First-principles data

Task: estimate the r²SCAN+rVV10 on rescaled r²SCAN geometries result for one Cl atom captured by the Zr monovacancy in ZrB2 in P6/mmm (Cl next to 4 B and 2 Zr) (remark: not checked against measurements).
Answer: binding energy of interstitial chlorine to the vacancy excluding ZPE (positive for attraction) 7.33 eV and zero-point-corrected vacancy binding energy E_bind of interstitial Cl (ZPE from r2SCAN, positive when binding is favorable) 7.38 eV

Q: What does DD-PBE0 on HSE06 geometries give for a zirconium monovacancy (V_{Zr}) in zircon (ZrSiO4) (charge -1, spin 1/2, about C1 symmetry, nucleus: Zr with 8 O at 2.11 to 2.29 Å, 4.22 Å from the atom with the most spin) (remark: this charge is never the stable one; the state is in doubt; the isotropic part lacks core polarization)?
A: The ⁹¹Zr dipolar hyperfine term T (A∥ = a_iso + 2T) is -0.13 MHz.

Task: estimate the DFT-PBEsol result for La-doped tetragonal (P42/nmc) ZrO2 with La on 6.25% of cation sites and compensating vacancies on 1.56% of O sites (clamped to the polar phase's (001) plane at -2% biaxial strain, in its own lowest orientation, one quasi-random Zr30La2O63 cell) (remark: the same calculation in r2SCAN+rVV10 missed its lab check).
Answer: energy above the polar Pca2_1 film -7.3 meV per formula unit

Q: What does HSE06 on r²SCAN geometries give for an In atom (bonded to 6 O; 3.44 Å from the defect) at an O vacancy with one H 2.8 Å away (charge -1; as H on metal; the missing O was bonded to 4 In; the metals nearest to the vacant site are In at 1.8 Å, In at 2.1 Å, In at 2.1 Å, In at 2.6 Å and In at 3.7 Å) in amorphous In2O3 (remark: such values missed their lab check, which had only other elements; a learned potential made the glass; it may ionize in a larger cell; metals trap two of the electrons, and in HSE06 such forms are almost never as stable as charge +1)?
A: The ¹¹⁵In NMR quadrupolar coupling parameter C_Q is 192 MHz.

Task: estimate the ωB97M-V without VV10//ωB97X-D3(BJ) result for gaseous AsMe2(OiPr) (name: isopropoxydimethylarsine) (remark: not checked against measurements).
Answer: average static electronic dipole polarizability 15.2 Å³

Q: What does DFT (r2SCAN) give for the magnesium–scandium complex (Mg_{Si}–Sc_{Si}) in 4H-SiC in P6_3mc (4H polytype, charge -1, Cs symmetry, atom: the defect's Mg, with 4 C as neighbours) (remark: the ground state's spin is unsure)?
A: The largest principal self-force constant with all other atoms frozen is 15.5 eV/Å², the intermediate principal value of the onsite force-constant tensor Φii (all other atoms clamped) is 12.8 eV/Å² and the smallest eigenvalue of the on-site force-constant matrix with all other atoms held fixed is 11.0 eV/Å².

Task: estimate the DFT (r2SCAN) result for Zn2SnO4 (P4122):W_Zn 6.25%, 1.5×10²¹ cm⁻³ (periodic array of neutral dopants, site beside 6 O, at the undoped r2SCAN lattice, site symmetry 2, no spin-orbit coupling) (remark: not checked against measurements).
Answer: EF relative to the CB edge 1.386 eV

Q: What does DFT-PBEsol give for Mg_1 on Rh(110)?
A: The distance to the closest Rh atom at the energetically most favorable site is 2.64 Å, the height h at the preferred adsorption site, above the top atom of the clean surface is 1.41 Å, the Bader charge in the most favourable adsorption site is 1.31 e and the adatom local spin magnetic moment, magnitude, by Hirshfeld analysis at the energetically most favourable site is 0.00 μ_B.

Q: What does PBEsol + Kubo-Greenwood give for a random distribution of W on the Ti sublattice of TiN in Fm-3m (2.9 per 100 lattice sites, or 6% of the Ti sites, atoms at rest, averaged over directions)?
A: The electrical resistivity in the T → 0 limit is 10.6 uOhm cm and the ratio of residual resistivity ρ0 to defect content is 3.7 μΩ cm per % of sites.

Task: estimate the r²SCAN+rVV10 result for a gain peak (mostly the O-H stretch of hydrogen-bonded OH bonded to two Hf; the lower in wavenumber of 2 such) in the infrared difference spectrum (after less before, reacting groups only, field normal to the surface, 20 cm-1 line width) of the step O-H* + O-Hf(OH)3* → (O)2Hf(OH)2* + H2O (earlier: HfCl4 binds at O-H and loses Cl as HCl, then H2O replaces the grafted group's Cl with OH, releasing HCl (three times)) on (-111) facet of monoclinic HfO2 hydroxylated to 2.3 terminal and 2.3 bridging OH sites per nm² (1.3 nm² cell) (remark: such values missed their lab check in r2SCAN+rVV10; the product may have lower forms).
Answer: harmonic frequency 3121 1/cm

Task: estimate the rev-vdW-DF2 with HSE06 band edges result for tantalum at an interstitial site (Ta_{i}) in bixbyite La2O3 (with the pure elements as reservoirs) (remark: a lower state may be missing; an unsure finite-size correction; not checked against measurements).
Answer: formation energy for EF in the middle of the band gap 0.53 eV and favoured charge state with the Fermi energy at the middle of the band gap 5 e

Task: estimate the DFT (r2SCAN) result for an O atom (bonded to 1 Ga and 2 Zn; 2.88 Å from the defect) at an O vacancy holding one H (charge -1; as H on metal; the missing O was bonded to 3 Ga; nearest metals Ga at 1.5 Å, Ga at 1.9 Å, Ga at 2.0 Å, Zn at 2.5 Å and Zn at 3.4 Å) in non-crystalline Ga-Zn oxide of metal composition Ga:Zn = 1:2 (remark: such values missed their lab check; a learned potential made the glass; it may ionize in a larger cell; metals trap two of the electrons, and in HSE06 such forms are almost never as stable as charge +1).
Answer: C_Q(¹⁷O) 3.90 MHz and EFG asymmetry parameter η 0.81

Task: estimate the DFT (r2SCAN) result for interstitial O in HfZrO4 in Pc (net spin 0 μB at charge +2 and 1 μB at charge +1, in a metastable form at charge +2) (remark: one charge is never the lowest (negative U); one charge would lose its carrier to a band; the host also self-traps holes; such energies were too low in their lab check).
Answer: vertical absorption energy for exciting a valence band electron to the defect at charge +2 3.04 eV

Task: estimate the r²SCAN molecular dynamics result for the recoil ejection of H from the surface of H-Ge(100)(2×1) with one Ge-H bond on each dimer atom (kick 25° from the outward normal at a random open azimuth to the H atom, which has 1 H-Ge bond to the surface and is outermost, 1.28 nm² cell at 0 K, one trajectory after a recoil of 3.262 eV).
Answer: PE gain (t = 2.73 fs) 1.28 eV, PE gain (t = 6.02 fs) 2.41 eV and PE gain (t = 12.08 fs) 2.91 eV

Q: What does r²SCAN + T-matrix and Boltzmann transport give for gadolinium at the gallium position (Gd_{Ga}) in beta-Ga2O3 in C2/m (octahedral Ga site, neutral, 1e20 defects/cm³, averaged over directions) (remark: this method missed its lab check)?
A: The lattice thermal conductivity κL at 300 K for a boundary mean free path of 20 nm is 5.21 W m⁻¹ K⁻¹, the lattice thermal conductivity κL at 300 K for a boundary mean free path of 100 nm is 7.66 W m⁻¹ K⁻¹ and the lattice thermal conductivity κL at 300 K for a boundary mean free path of 1000 nm is 10.9 W m⁻¹ K⁻¹.

Q: What does r²SCAN-D4//ωB97X-D3(BJ) give for the insertion reaction AlH(CH3)2 + SiHCl → Al(SiH2Cl)(CH3)2 in the gas phase?
A: The reaction enthalpy ΔHr (298 K) is -206.6 kJ/mol.